## monoclinic KRb₃Tl₂I₆ in C2, #5
SOGGA results
enthalpy of mixing ΔH_mix from the Immm end members K₂TlI₃ and Rb₂TlI₃: 0.676 meV atom⁻¹